Simulation summary

1. LaS/InAs(100) Schottky junction: r2SCAN meta-GGA interface energy 0.43 J/m2
2. WSi<sub>2</sub>/Si(110) Schottky junction, with interfacial Ag: r2SCAN meta-GGA interface energy 1.79 J/m2
3. Ir<sub>2</sub>Si/α-Ga<sub>2</sub>O<sub>3</sub>(0001) Schottky junction: r2SCAN meta-GGA interface energy 1.06 J/m2
4. Ag/GaAs(110) Schottky junction: r2SCAN meta-GGA interface energy 0.90 J/m2
5. Ca on Ge(110): r2SCAN meta-GGA interface energy -2.34 J/m2
6. Sc/AlAs(110) Schottky junction: r2SCAN meta-GGA interface energy -1.77 J/m2
7. TaSi2 on BP(110): r2SCAN meta-GGA interface energy 2.25 J/m2
8. LaCu<sub>2</sub>/AlN(000-1) Schottky junction: r2SCAN meta-GGA interface energy 1.37 J/m2
9. Ti<sub>2</sub>Pd<sub>3</sub>/Ga<sub>2</sub>AsSb(110) Schottky junction: r2SCAN meta-GGA interface energy 0.41 J/m2
10. Ta<sub>2</sub>C/H-terminated diamond(111) Schottky junction: r2SCAN meta-GGA interface energy 2.53 J/m2
11. TaB/Ga<sub>2</sub>AsP(001) Schottky junction: r2SCAN meta-GGA interface energy 1.79 J/m2
12. Y<sub>5</sub>Si<sub>3</sub>/N-terminated diamond(110) Schottky junction: r2SCAN meta-GGA interface energy 4.23 J/m2
13. Gd<sub>5</sub>Si<sub>3</sub>/Si(100) Schottky junction, with interfacial Sb: r2SCAN meta-GGA interface energy 0.00 J/m2
14. PtCoO<sub>2</sub>/ZnO(0001) Schottky junction: r2SCAN meta-GGA interface energy -0.23 J/m2
15. TiAl/InP(110) Schottky junction: r2SCAN meta-GGA interface energy -0.07 J/m2
16. NiSi<sub>2</sub>/Si(110) Schottky junction, with interfacial Se: r2SCAN meta-GGA interface energy 0.84 J/m2